Computed values

Ca₃In₂Sn in Cmmm; r2SCAN; (ρλ)_max (worst transport axis) 44.5 ×10⁻¹⁶ Ω m²
RbPaCl₆ in R3̄m; r²SCAN+rVV10; Bader partial charge averaged over Rb sites 0.90 e; Bader partial charge averaged over Pa sites 2.67 e; Bader partial charge averaged over Cl sites -0.60 e